Computed values

When Mg$_{4}$Pd$_{3}$Zn in P4/mmm is calculated with DFT-r2SCAN, the unscreened plasma energy of free electrons is 6.58 eV, the least unscreened plasma energy over polarisations is 5.96 eV, the lowest plasmon is 7.94 eV, the plasmonic quality −ε1/ε2 at 633 nm is 1.2, the sunlight absorbed by an opaque piece is 22 % and the daylight through a 10 nm film is 29 %.
When CaLaIr$_{4}$ in F$\bar{4}$3m is calculated with DFT-r2SCAN, the unscreened plasma energy of free electrons is 3.13 eV, the lowest plasmon is 12.68 eV, the plasmonic quality −ε1/ε2 at 633 nm is 0.38, the sunlight absorbed by an opaque piece is 33 %, the daylight through a 10 nm film is 17 % and the mean interband ε2 from 800 to 2500 nm is 62.